Simulation summary

Bi16O25 (P1) by DFT-r2SCAN → rigidity modulus 32 GPa, Young's modulus of elasticity 78 GPa
Hf8W2Mo3Re10Zn (C2/m) by DFT-PBEsol → rigidity modulus 80 GPa, Young's modulus of elasticity 216 GPa